Relaxed structures from a DFT study of interstitial C at the coincidence interface of Si-terminated NiSi2(111) with N-terminated TiN(111)

They can include metastable forms and reference structures, such as a clean host or a free molecule. Learned potentials proposed many of the starting structures, and made any amorphous part.

A periodic cell (CN48Ni36Si72Ti36), relaxed in r2SCAN with the first 45 atoms held:
193
Lattice="9.52 3.2978 0 -7.616 6.5957 0 -0.0159 -0.3525 24.9285" pbc="T T T"
Ti 0.306 1.656 19.233
Ti 2.287 3.661 19.218
Ti -0.454 4.377 19.205
Ti -3.348 4.911 19.335
Ti -6.318 5.461 19.349
Ti 3.211 0.944 19.36
Ti -2.504 2.222 19.355
Ti 8.033 2.756 19.421
Ti 5.094 3.204 19.421
Ti 4.212 5.913 19.357
Ti 1.45 6.527 19.365
Ti -1.447 7.036 19.392
N 1.895 2.041 20.399
N -0.888 2.814 20.391
N 1.159 4.834 20.39
N 4.813 1.485 20.456
N 6.697 3.858 20.46
N -1.688 5.34 20.525
N 0.177 7.631 20.457
N 0.099 0.089 20.561
N -3.789 3.319 20.61
N 3.753 4.257 20.557
N -4.71 5.871 20.609
N 3.059 7.093 20.62
Si -4.98 4.329 21.495
Si 1.004 1.163 21.707
Si -1.187 4.036 21.697
Si 2.369 4.491 21.696
Si 6.536 4.207 22.139
Si 0.58 7.601 22.135
Si -3.011 7.752 22.138
Ni -3.132 3.182 22.677
Ni -4.908 6.486 22.681
Ni 2.627 6.594 22.68
Ni 0.74 3.223 22.897
Ni 8.427 3.162 22.915
Ni 4.562 3.312 22.918
Ni -1.251 6.493 22.939
Si -1.142 2.089 23.432
Si 2.664 2.154 23.442
Si 0.696 5.419 23.445
Si 6.453 2.124 23.494
Si -3.08 5.336 23.52
Si 4.481 5.473 23.521
Si 2.723 8.744 23.526
Si -3.07 3.576 0.053
Si -4.91 6.859 0.056
Si 2.683 6.927 0.058
Si 0.778 3.588 0.177
Si 4.555 3.637 0.195
Si 8.443 3.596 0.19
Si -1.154 6.841 0.207
Ni 2.691 2.445 0.906
Ni -1.166 2.506 0.896
Ni 6.49 2.495 0.899
Ni 0.809 5.816 0.901
Ni -3.056 5.747 0.959
Ni 4.565 5.834 0.953
Ni 2.722 9.094 0.951
Si 2.682 4.676 1.647
Si 0.765 1.406 1.661
Si -4.941 4.699 1.733
Si -1.112 4.695 1.654
Si 6.475 4.703 1.666
Si -3.027 7.969 1.673
Si 0.797 8.001 1.666
Si -1.13 2.514 3.225
Si 2.695 2.491 3.234
Si 6.505 2.506 3.24
Si 0.801 5.805 3.224
Si -3.043 5.794 3.262
Si 4.601 5.83 3.255
Si 2.697 9.111 3.253
Ni 0.763 1.423 3.984
Ni -1.101 4.715 3.97
Ni 2.708 4.691 3.958
Ni 6.503 4.709 3.991
Ni -3.013 7.997 4
Ni 0.797 7.998 3.988
Ni -4.944 4.725 4.063
Si -3.005 3.611 4.751
Si 0.792 3.61 4.761
Si 4.624 3.615 4.772
Si 8.402 3.612 4.779
Si -4.959 6.948 4.8
Si -1.106 6.889 4.772
Si 2.688 6.881 4.782
Si 2.738 4.699 6.298
Si -3.009 8.031 6.333
Si 0.804 7.973 6.326
Si 0.692 1.481 6.423
Si -1.091 4.655 6.368
Si -4.952 4.765 6.364
Si 6.6 4.762 6.396
Ni 8.394 3.521 7.049
Ni -3.052 3.684 6.992
Ni 0.857 3.668 7.017
Ni 4.652 3.618 7.053
Ni -1.097 6.896 7.055
Ni 2.708 6.864 7.091
Ni -4.946 7.006 7.09
Si -6.808 5.811 7.808
Si 4.676 5.777 7.842
Si -3.043 5.881 7.798
Si 6.491 2.505 7.897
Si 2.721 2.613 7.931
Si 0.774 5.796 7.884
Ni -1.097 2.517 8.318
Si -2.956 3.735 9.247
Si 8.314 3.623 9.385
Si 0.722 3.695 9.352
Si 2.766 6.711 9.407
Si -1.246 6.971 9.398
Si 4.597 3.67 9.499
Si -5.087 7.146 9.503
Ni -3.131 6.018 10.038
Ni 2.643 8.996 10.046
Ni 4.738 5.839 10.136
Ni 0.469 1.591 10.185
Ni 6.431 2.508 10.163
Ni 2.684 2.773 10.218
Ni 0.54 5.83 10.164
Si -4.832 4.764 10.505
C 1.616 7.429 10.594
Si -1.411 2.682 10.74
Si 4.537 1.555 11.216
Si -1.453 5.07 11.323
Si 6.505 4.333 11.43
Si 0.101 7.811 11.438
Si 2.301 3.77 12.217
Si 0.415 1.579 12.313
Si -6.165 5.435 12.331
Si 4.308 6.02 12.278
N 4.754 1.568 13.008
N -1.768 5.339 13.049
N 0.245 -0.042 13.091
N 1.897 2.209 13.146
N 6.684 3.842 13.132
N 3.765 4.454 13.065
N 3.083 7.136 13.101
N 0.101 7.65 13.145
N -0.767 2.535 13.234
N 1.15 4.779 13.164
N -3.843 3.173 13.267
N -4.782 5.957 13.279
Ti -3.089 6.496 14.142
Ti 6.382 2.102 14.248
Ti -2.16 3.706 14.211
Ti -0.197 5.933 14.19
Ti -1.285 0.976 14.364
Ti 3.615 2.634 14.353
Ti 0.682 3.258 14.448
Ti 5.459 4.818 14.415
Ti 2.583 5.473 14.45
Ti 1.621 8.178 14.389
Ti 1.723 0.519 14.518
Ti -4.939 4.343 14.522
N -0.578 4.343 15.54
N -1.498 7.055 15.491
N 3.319 1.01 15.587
N 0.376 1.566 15.626
N -2.479 2.106 15.583
N 7.986 2.661 15.584
N 5.151 3.184 15.591
N 2.32 3.775 15.604
N -3.355 4.87 15.566
N 1.324 6.556 15.584
N -6.282 5.438 15.652
N 4.193 5.965 15.657
Ti 4.836 1.555 16.832
Ti 2.006 2.126 16.84
Ti -0.88 2.664 16.811
Ti 1.034 4.911 16.805
Ti -1.83 5.424 16.758
Ti 0.102 7.633 16.829
Ti 0.082 -0.076 16.865
Ti -3.739 3.202 16.854
Ti 6.72 3.751 16.856
Ti 3.899 4.328 16.857
Ti -4.64 5.967 16.851
Ti 2.939 7.099 16.878
N 0.711 3.236 17.991
N -2.142 3.805 18.039
N 1.658 0.469 18.062
N -1.248 1.037 18.079
N 6.429 2.119 18.138
N 3.605 2.62 18.082
N -4.986 4.328 18.105
N 5.467 4.851 18.116
N 2.64 5.423 18.063
N -0.206 6.018 18.058
N -3.053 6.519 18.093
N 1.653 8.193 18.113

A slab (CN48Ni36Si72Ti36), relaxed in r2SCAN with the first 45 atoms held:
193
Lattice="9.52 3.2978 0 -7.616 6.5957 0 0 0 37.05" pbc="T T F"
Ti 0.306 1.656 12.431
Ti 2.287 3.661 12.417
Ti -0.454 4.377 12.404
Ti -3.348 4.911 12.533
Ti 3.202 8.759 12.548
Ti -2.504 2.222 12.554
Ti 5.094 3.204 12.62
Ti 4.212 5.913 12.556
Ti 1.45 6.527 12.563
Ti -1.447 7.036 12.591
Ti -4.405 7.54 12.559
Ti 0.417 9.352 12.62
N 1.895 2.041 13.598
N -0.888 2.814 13.59
N 1.159 4.834 13.589
N 6.697 3.858 13.659
N -1.688 5.34 13.724
N 0.177 7.631 13.656
N -2.803 8.081 13.655
N 0.099 0.089 13.759
N -3.789 3.319 13.809
N 3.753 4.257 13.755
N -4.71 5.871 13.808
N 3.059 7.093 13.819
Si -4.98 4.329 14.694
Si 1.004 1.163 14.906
Si -1.187 4.036 14.895
Si 2.369 4.491 14.895
Si 6.536 4.207 15.338
Si 0.58 7.601 15.334
Si -3.011 7.752 15.336
Ni -3.132 3.182 15.876
Ni -4.908 6.486 15.88
Ni 2.627 6.594 15.879
Ni 0.74 3.223 16.095
Ni 8.427 3.162 16.114
Ni 4.562 3.312 16.117
Ni -1.251 6.493 16.138
Si -1.142 2.089 16.631
Si 2.664 2.154 16.641
Si 0.696 5.419 16.644
Si -3.08 5.336 16.718
Si 4.481 5.473 16.72
Si -1.163 8.72 16.693
Si 2.723 8.744 16.725
C 3.255 8.72 6.205
N -4.971 5.869 6.405
N -7.298 6.322 6.408
N 2.995 7.38 6.412
N -0.852 2.636 6.477
N 6.786 3.753 6.505
N 3.892 4.373 6.495
N 1.059 4.928 6.482
N -1.87 5.427 6.487
N -2.801 8.144 6.503
N 1.991 2.106 6.561
N 5.773 6.537 6.575
N 0.099 7.64 6.583
Ti -1.135 0.987 7.261
Ti 3.582 2.727 7.348
Ti 0.733 3.274 7.317
Ti -2.108 3.745 7.338
Ti 2.638 5.479 7.277
Ti -0.283 5.966 7.343
Ti -3.157 6.506 7.265
Ti 5.524 4.847 7.359
Ti -1.23 8.704 7.381
Ti 1.702 0.626 7.622
Ti 4.634 7.525 7.633
Ti 1.525 8.128 7.634
N 0.379 1.57 8.801
N 5.158 3.22 8.83
N 2.316 3.801 8.783
N -0.549 4.337 8.784
N -3.404 4.891 8.833
N 7.068 5.409 8.811
N 4.194 5.972 8.839
N 1.373 6.534 8.831
N -1.515 7.072 8.829
N -4.341 7.601 8.825
N 0.398 9.291 8.847
N -6.267 5.428 8.948
Ti 2.002 2.158 10.011
Ti -0.861 2.666 9.971
Ti 3.913 4.361 10.013
Ti 1.048 4.912 9.978
Ti -1.853 5.42 9.995
Ti 6.744 3.767 10.063
Ti -4.678 5.962 10.111
Ti 5.801 6.501 10.064
Ti 2.949 7.104 10.12
Ti 0.069 7.632 10.095
Ti -2.798 8.149 10.053
Ti 1.988 9.817 10.095
N 0.715 3.239 11.18
N -2.127 3.797 11.241
N 3.595 2.639 11.272
N -4.981 4.318 11.315
N 8.28 4.352 11.273
N 5.465 4.853 11.308
N 2.639 5.411 11.252
N -0.201 6.005 11.262
N -3.062 6.522 11.294
N -5.957 7.084 11.266
N 1.65 8.193 11.318
N -1.196 8.731 11.346
Si -3.101 3.208 18.186
Si -4.937 6.486 18.19
Si 2.655 6.561 18.19
Si 0.746 3.216 18.309
Si 8.417 3.229 18.323
Si 4.52 3.268 18.324
Si -1.181 6.473 18.339
Ni -1.199 2.138 19.041
Ni 2.658 2.069 19.034
Ni 0.779 5.444 19.035
Ni -1.16 8.727 19.019
Ni -3.08 5.376 19.091
Ni 4.526 5.463 19.086
Ni 2.69 8.725 19.102
Si 0.733 1.038 19.813
Si -1.141 4.324 19.808
Si 2.645 4.298 19.787
Si 6.436 4.333 19.805
Si -3.055 7.597 19.806
Si 0.754 7.63 19.799
Si -4.967 4.326 19.868
Si -1.171 2.134 21.379
Si 2.656 2.095 21.369
Si -3.069 5.407 21.401
Si 0.76 5.418 21.363
Si 4.553 5.444 21.392
Si -1.159 8.729 21.364
Si 2.656 8.727 21.409
Ni -1.133 4.332 22.14
Ni 2.658 4.285 22.103
Ni 6.447 4.332 22.135
Ni -3.043 7.613 22.13
Ni 0.727 7.617 22.121
Ni 0.727 1.043 22.153
Ni -4.967 4.335 22.2
Si -3.034 3.226 22.933
Si 4.577 3.219 22.925
Si 8.346 3.231 22.913
Si 2.634 6.496 22.866
Si -4.981 6.559 22.935
Si 0.742 3.225 22.963
Si -1.161 6.5 22.958
Si 2.673 4.291 24.45
Si -4.964 4.354 24.5
Si 6.53 4.364 24.542
Si -3.05 7.628 24.474
Si 0.715 7.583 24.455
Si 0.653 1.089 24.588
Si -1.135 4.267 24.559
Ni 2.626 6.478 25.127
Ni 8.334 3.135 25.176
Ni 4.589 3.218 25.217
Ni -3.069 3.265 25.203
Ni -4.959 6.591 25.217
Ni 0.809 3.281 25.266
Ni -1.182 6.507 25.27
Si 4.555 5.436 25.924
Si 2.661 8.69 25.862
Si 2.672 2.165 26.079
Si -3.101 5.437 26.065
Si 0.731 5.445 26.063
Si -1.168 8.716 26.059
Ni -1.115 2.058 26.561
Si -3.023 3.225 27.517
Si 8.356 3.176 27.513
Si 2.586 6.466 27.497
Si 0.677 3.209 27.62
Si 4.524 3.263 27.579
Si -5.03 6.611 27.604
Si -1.209 6.584 27.64
Ni 2.674 8.591 28.046
Ni 4.537 5.501 28.124
Ni 2.681 2.224 28.407
Ni -3.125 5.443 28.354
Ni 0.681 5.446 28.376
Ni -1.194 8.791 28.373
Ni 0.514 1.067 28.582
Si -1.338 2.139 29.006
Si -3.087 7.642 29.102
Si 0.783 7.728 29.136
Si -5.011 4.341 29.237
Si -1.228 4.497 29.177
Si 2.663 4.457 29.159
Si 6.12 4.313 29.373
Si 2.594 9.071 30.27
Si 1.639 1.554 30.454
Si 4.36 5.488 30.542

A slab (CN48Ni36Si72Ti36), relaxed in r2SCAN with the first 45 atoms held:
193
Lattice="9.52 3.2978 0 -7.616 6.5957 0 0 0 37.05" pbc="T T F"
Ti 0.306 1.656 12.431
Ti 2.287 3.661 12.417
Ti -0.454 4.377 12.404
Ti -3.348 4.911 12.533
Ti 3.202 8.759 12.548
Ti -2.504 2.222 12.554
Ti 5.094 3.204 12.62
Ti 4.212 5.913 12.556
Ti 1.45 6.527 12.563
Ti -1.447 7.036 12.591
Ti -4.405 7.54 12.559
Ti 0.417 9.352 12.62
N 1.895 2.041 13.598
N -0.888 2.814 13.59
N 1.159 4.834 13.589
N 6.697 3.858 13.659
N -1.688 5.34 13.724
N 0.177 7.631 13.656
N -2.803 8.081 13.655
N 0.099 0.089 13.759
N -3.789 3.319 13.809
N 3.753 4.257 13.755
N -4.71 5.871 13.808
N 3.059 7.093 13.819
Si -4.98 4.329 14.694
Si 1.004 1.163 14.906
Si -1.187 4.036 14.895
Si 2.369 4.491 14.895
Si 6.536 4.207 15.338
Si 0.58 7.601 15.334
Si -3.011 7.752 15.336
Ni -3.132 3.182 15.876
Ni -4.908 6.486 15.88
Ni 2.627 6.594 15.879
Ni 0.74 3.223 16.095
Ni 8.427 3.162 16.114
Ni 4.562 3.312 16.117
Ni -1.251 6.493 16.138
Si -1.142 2.089 16.631
Si 2.664 2.154 16.641
Si 0.696 5.419 16.644
Si -3.08 5.336 16.718
Si 4.481 5.473 16.72
Si -1.163 8.72 16.693
Si 2.723 8.744 16.725
C -1.183 8.727 6.104
N 6.69 3.469 6.412
N -0.153 7.836 6.411
N -2.47 8.28 6.411
N 2.04 2.134 6.492
N -0.887 2.635 6.49
N 3.896 4.332 6.499
N 1.011 4.919 6.49
N -1.822 5.428 6.496
N -4.632 5.992 6.502
N -7.528 6.524 6.499
N 5.789 6.483 6.502
N 2.908 7.107 6.504
Ti 3.593 2.703 7.325
Ti 0.721 3.23 7.299
Ti -2.139 3.758 7.35
Ti -4.991 4.33 7.33
Ti 8.349 4.305 7.326
Ti 5.471 4.86 7.322
Ti -0.258 5.982 7.32
Ti -3.065 6.529 7.319
Ti 1.662 8.196 7.323
Ti 2.608 5.443 7.352
Ti -5.923 7.086 7.353
Ti -1.182 8.729 8.067
N 0.393 1.574 8.778
N 2.319 3.772 8.78
N -0.547 4.34 8.775
N -3.403 4.879 8.814
N -6.264 5.43 8.819
N 7.043 5.399 8.802
N 4.211 5.974 8.819
N 1.343 6.561 8.803
N -4.32 7.62 8.802
N 5.13 3.243 8.914
N -1.494 7.044 8.91
N 0.432 9.3 8.914
Ti 1.982 2.119 9.978
Ti -0.868 2.691 9.974
Ti -3.736 3.241 10.023
Ti 3.899 4.329 10.026
Ti 1.05 4.879 9.973
Ti -1.819 5.436 10.016
Ti -4.673 5.963 10.026
Ti -7.532 6.524 10.027
Ti 2.959 7.087 10.03
Ti 6.734 3.837 10.171
Ti 0.148 7.616 10.166
Ti -2.814 8.136 10.165
N 0.719 3.229 11.167
N -2.143 3.792 11.234
N 2.638 5.428 11.243
N -5.952 7.066 11.244
N -1.22 1.063 11.289
N 3.57 2.633 11.287
N -4.992 4.329 11.281
N 5.448 4.887 11.32
N -0.183 5.998 11.278
N -3.08 6.498 11.311
N 1.695 8.201 11.32
N -1.183 8.731 11.377
Si -3.104 3.208 18.187
Si -4.94 6.486 18.19
Si 2.651 6.561 18.19
Si 0.742 3.217 18.31
Si 8.413 3.229 18.323
Si 4.516 3.268 18.324
Si -1.185 6.473 18.339
Ni -1.203 2.138 19.043
Ni 2.654 2.069 19.035
Ni 0.775 5.445 19.036
Ni -1.164 8.727 19.019
Ni -3.085 5.375 19.092
Ni 4.522 5.463 19.086
Ni 2.687 8.725 19.101
Si 0.729 1.038 19.814
Si -1.146 4.324 19.809
Si 2.641 4.298 19.787
Si 6.431 4.333 19.806
Si -3.06 7.597 19.806
Si 0.75 7.631 19.799
Si -4.971 4.325 19.869
Si -1.178 2.133 21.381
Si 2.65 2.094 21.369
Si -3.075 5.406 21.401
Si 0.754 5.417 21.364
Si 4.547 5.443 21.392
Si -1.165 8.728 21.364
Si 2.65 8.726 21.409
Ni -1.139 4.332 22.14
Ni 2.652 4.284 22.103
Ni 6.441 4.331 22.137
Ni -3.049 7.612 22.13
Ni 0.721 7.617 22.122
Ni 0.721 1.043 22.154
Ni -4.973 4.334 22.202
Si -3.041 3.225 22.934
Si 4.571 3.218 22.926
Si 8.339 3.231 22.914
Si 2.628 6.496 22.867
Si -4.987 6.558 22.936
Si 0.736 3.224 22.963
Si -1.168 6.5 22.959
Si 2.665 4.29 24.451
Si -4.972 4.353 24.501
Si 6.522 4.363 24.543
Si -3.058 7.627 24.474
Si 0.708 7.582 24.456
Si 0.645 1.088 24.588
Si -1.143 4.266 24.56
Ni 2.618 6.476 25.128
Ni 8.326 3.134 25.177
Ni 4.581 3.216 25.218
Ni -3.077 3.264 25.204
Ni -4.967 6.59 25.218
Ni 0.801 3.279 25.267
Ni -1.19 6.506 25.271
Si 4.547 5.435 25.925
Si 2.653 8.688 25.863
Si 2.664 2.164 26.08
Si -3.109 5.436 26.066
Si 0.722 5.444 26.064
Si -1.176 8.715 26.06
Ni -1.123 2.056 26.562
Si -3.032 3.223 27.518
Si 8.346 3.174 27.515
Si 2.576 6.464 27.498
Si 0.668 3.207 27.621
Si 4.515 3.262 27.58
Si -5.039 6.609 27.605
Si -1.218 6.582 27.642
Ni 2.665 8.589 28.047
Ni 4.527 5.5 28.125
Ni 2.672 2.222 28.408
Ni -3.134 5.441 28.355
Ni 0.672 5.444 28.377
Ni -1.203 8.79 28.374
Ni 0.504 1.066 28.582
Si -1.347 2.139 29.007
Si -3.097 7.64 29.103
Si 0.774 7.726 29.137
Si -1.237 4.496 29.179
Si 2.654 4.455 29.161
Si 4.5 7.637 29.239
Si 6.111 4.311 29.373
Si 2.584 9.07 30.27
Si 1.628 1.554 30.455
Si 4.351 5.487 30.543

A slab (CN48Ni36Si72Ti36), relaxed in r2SCAN with the first 45 atoms held:
193
Lattice="9.52 3.2978 0 -7.616 6.5957 0 0 0 37.05" pbc="T T F"
Ti 0.306 1.656 12.431
Ti 2.287 3.661 12.417
Ti -0.454 4.377 12.404
Ti -3.348 4.911 12.533
Ti 3.202 8.759 12.548
Ti -2.504 2.222 12.554
Ti 5.094 3.204 12.62
Ti 4.212 5.913 12.556
Ti 1.45 6.527 12.563
Ti -1.447 7.036 12.591
Ti -4.405 7.54 12.559
Ti 0.417 9.352 12.62
N 1.895 2.041 13.598
N -0.888 2.814 13.59
N 1.159 4.834 13.589
N 6.697 3.858 13.659
N -1.688 5.34 13.724
N 0.177 7.631 13.656
N -2.803 8.081 13.655
N 0.099 0.089 13.759
N -3.789 3.319 13.809
N 3.753 4.257 13.755
N -4.71 5.871 13.808
N 3.059 7.093 13.819
Si -4.98 4.329 14.694
Si 1.004 1.163 14.906
Si -1.187 4.036 14.895
Si 2.369 4.491 14.895
Si 6.536 4.207 15.338
Si 0.58 7.601 15.334
Si -3.011 7.752 15.336
Ni -3.132 3.182 15.876
Ni -4.908 6.486 15.88
Ni 2.627 6.594 15.879
Ni 0.74 3.223 16.095
Ni 8.427 3.162 16.114
Ni 4.562 3.312 16.117
Ni -1.251 6.493 16.138
Si -1.142 2.089 16.631
Si 2.664 2.154 16.641
Si 0.696 5.419 16.644
Si -3.08 5.336 16.718
Si 4.481 5.473 16.72
Si -1.163 8.72 16.693
Si 2.723 8.744 16.725
C 2.564 8.488 5.967
N 2.895 7.319 6.215
N 2.103 9.613 6.213
N 2.001 2.086 6.519
N -0.857 2.631 6.487
N -3.752 3.264 6.531
N 6.77 3.79 6.521
N 3.881 4.377 6.501
N 1.071 4.893 6.498
N -1.805 5.426 6.495
N -2.756 8.192 6.51
N -4.653 5.978 6.574
N 0.125 7.651 6.642
Ti 3.598 2.706 7.334
Ti 0.736 3.222 7.318
Ti -2.109 3.777 7.323
Ti 8.307 4.347 7.361
Ti 5.491 4.897 7.356
Ti 2.614 5.4 7.356
Ti -0.243 5.957 7.356
Ti -3.044 6.549 7.36
Ti -1.208 8.741 7.391
Ti -4.882 4.366 7.485
Ti -5.832 7.123 7.481
Ti 1.513 8.13 7.777
N 0.398 1.55 8.785
N 5.158 3.224 8.846
N 2.318 3.8 8.774
N -0.543 4.334 8.799
N -3.396 4.873 8.83
N 7.072 5.412 8.796
N 4.201 5.996 8.829
N -4.346 7.619 8.821
N 1.369 6.524 8.856
N -1.5 7.078 8.87
N 3.248 8.723 8.863
N 0.385 9.299 8.874
Ti 1.997 2.153 9.992
Ti -0.858 2.682 9.984
Ti 3.918 4.341 10.026
Ti 1.052 4.913 9.987
Ti -1.844 5.424 10.006
Ti 5.802 6.498 10.044
Ti 6.75 3.764 10.069
Ti -4.678 5.96 10.085
Ti -7.51 6.544 10.085
Ti 2.982 7.093 10.105
Ti 0.083 7.638 10.128
Ti -2.792 8.153 10.062
N 0.721 3.237 11.178
N -2.132 3.797 11.234
N 3.591 2.636 11.266
N -4.972 4.32 11.308
N 8.286 4.35 11.273
N 5.47 4.859 11.302
N 2.645 5.416 11.252
N -0.201 6.004 11.276
N -3.063 6.522 11.293
N -5.95 7.084 11.261
N 1.668 8.197 11.316
N -1.197 8.73 11.36
Si -3.103 3.209 18.186
Si -4.939 6.486 18.189
Si 2.653 6.562 18.19
Si 0.744 3.217 18.309
Si 8.415 3.23 18.323
Si 4.518 3.269 18.324
Si -1.183 6.474 18.339
Ni -1.201 2.14 19.04
Ni 2.656 2.07 19.033
Ni 0.777 5.445 19.035
Ni -1.162 8.728 19.019
Ni -3.083 5.377 19.091
Ni 4.524 5.464 19.087
Ni 2.688 8.726 19.102
Si 0.73 1.039 19.813
Si -1.144 4.325 19.808
Si 2.643 4.299 19.787
Si 6.434 4.334 19.805
Si -3.058 7.598 19.806
Si 0.752 7.631 19.799
Si -4.969 4.327 19.868
Si -1.176 2.135 21.379
Si 2.652 2.096 21.368
Si -3.073 5.408 21.401
Si 0.756 5.418 21.363
Si 4.549 5.445 21.392
Si -1.163 8.73 21.363
Si 2.652 8.728 21.408
Ni -1.137 4.333 22.139
Ni 2.654 4.285 22.102
Ni 6.443 4.333 22.135
Ni -3.047 7.614 22.129
Ni 0.723 7.618 22.12
Ni 0.723 1.045 22.152
Ni -4.971 4.336 22.2
Si -3.038 3.227 22.933
Si 4.573 3.22 22.925
Si 8.342 3.232 22.912
Si 2.63 6.497 22.865
Si -4.985 6.56 22.935
Si 0.738 3.226 22.962
Si -1.166 6.502 22.957
Si 2.667 4.292 24.45
Si -4.97 4.355 24.499
Si 6.525 4.366 24.542
Si -3.056 7.63 24.473
Si 0.71 7.584 24.454
Si 0.647 1.091 24.587
Si -1.141 4.268 24.559
Ni 2.621 6.479 25.126
Ni 8.328 3.136 25.175
Ni 4.583 3.219 25.217
Ni -3.075 3.267 25.203
Ni -4.965 6.593 25.217
Ni 0.803 3.282 25.266
Ni -1.187 6.508 25.269
Si 4.549 5.438 25.924
Si 2.655 8.691 25.861
Si 2.666 2.167 26.079
Si -3.107 5.439 26.064
Si 0.725 5.447 26.063
Si -1.174 8.718 26.058
Ni -1.121 2.059 26.561
Si -3.029 3.226 27.516
Si 8.349 3.177 27.513
Si 2.579 6.468 27.496
Si 0.67 3.211 27.62
Si 4.517 3.265 27.579
Si -5.037 6.613 27.604
Si -1.216 6.585 27.639
Ni 2.667 8.592 28.046
Ni 4.53 5.503 28.124
Ni 2.674 2.225 28.408
Ni -3.132 5.444 28.354
Ni 0.674 5.448 28.375
Ni -1.2 8.793 28.372
Ni 0.506 1.069 28.581
Si -1.345 2.14 29.006
Si -3.094 7.644 29.101
Si 0.775 7.73 29.134
Si -1.235 4.498 29.176
Si 2.656 4.459 29.159
Si 4.502 7.641 29.237
Si 6.113 4.314 29.373
Si 2.585 9.072 30.27
Si 1.627 1.557 30.455
Si 4.352 5.491 30.542
